Q: What does r²SCAN give for IrVZr [Amm2]?
A: The average partial charge on zirconium by Bader partitioning is 1.46 e, the average partial charge on vanadium by Bader partitioning is 0.27 e and the average partial charge on iridium by Bader partitioning is -1.74 e.